Calculated properties

We ran HSE06 on tetragonal O2 Te1 Y2 (I4/mmm, No. 139) (on the lattice of U2O2Te) and found that its theoretical band gap is 1.71 eV. When LiSeAsS (Cm) (+1% biaxial strain in the (100) plane) is calculated with HSE06, the theoretical band gap is 0.94 eV. When tetragonal In1 Sc3 Zn2 (P4/mmm, No. 123) is calculated with BEEF-vdW, the theoretical band gap is 0.00 eV. We ran GW (G₀W₀@PBEsol) on tetragonal Na3 Nb1 O8 (I4̄2m, No. 121) and found that its theoretical band gap is 5.57 eV. When WFePt6 (P4/mmm) is calculated with HSE06, the theoretical band gap is 0.00 eV. We ran r2SCAN-L on tetragonal Ge2 Pt2 Y1 (P4/nmm, No. 129) and found that its theoretical band gap is 0.00 eV. When PoSe2 (R-3m) is calculated with LDA, the theoretical band gap is 0.00 eV. We ran HSEsol on trigonal S2 Se2 Sn1 W1 (P3̄m1, No. 164) and found that its theoretical band gap is 0.00 eV. We ran r2SCAN on tetragonal As1 Na3 S4 (I4̄2m, No. 121) and found that its theoretical band gap is 2.72 eV. We ran r2SCAN+rVV10 on hexagonal Ge6 Ru6 Ti1 (P6/mmm, No. 191) (on the lattice of TiCo6Ge6) and found that its theoretical band gap is 0.00 eV. When tetragonal Ag2 Ba2 O2 Te2 Zn1 (I4/mmm, No. 139) is calculated with LDA+U (remark: doubtful: the gap is so narrow that the bands may be crossed or inverted), the theoretical band gap is 0.03 eV. When tetragonal Ag1 F3 Rb1 (I4/mcm, No. 140) is calculated with PBEsol, the theoretical band gap is 0.00 eV. When monoclinic Ag1 Au2 Cs1 Se2 (C2/m, No. 12) (C2/m order with 33% unlike pairs) is calculated with HSE06, the theoretical band gap is 2.75 eV. We ran HSE06 on Sr2Ca2P2Se (I4/mmm) (at 1 GPa) and found that its theoretical band gap is 1.28 eV. We ran GW (G₀W₀@r2SCAN) on triclinic O5 Ta2 (P1̄, No. 2) (on the lattice of V2O5) and found that its theoretical band gap is 4.93 eV. As measured, unstrained O5 Ta2 (orthorhombic) has a band gap of 4.1 eV. We ran HSE06 on orthorhombic Fe1 O3 Ti1 (Pnma, No. 62) (on the lattice of CdTiO3) and found that its theoretical band gap is 1.81 eV.